DFT results

formula	space group	functional	formation energy [eV/atom]
Rh3IrIn4	Im-3m	r2SCAN+rVV10	-0.43
lithium metavanadate	C2/c	r²SCAN	-2.53
BaAc9ON8H	P4/m	r²SCAN	-1.36
Ac4Al3CrO12	Im-3m	r²SCAN	-3.49
NaCuTe	P63/mmc	r2SCAN+rVV10	-0.57
NaMg2GaTe4	I-42m	r2SCAN+rVV10	-0.84
ZnBeSi2N4	Pc	r²SCAN	-1.15
TaNiB2	Cmcm	PBEsol	-0.66